crystal & symmetry & functional & remark & ΔE$_{mix}$ vs. Ama2 CrO$_3$ and Ama2 MoO$_3$ [meV per atom] \\
\hline
CrMoO$_6$ & Pm, No. 6 & PET-OMAD-S+D3(BJ) (machine-learned potential) & doubtful: the cell and its end members may not have kept one structure & 6.448 \\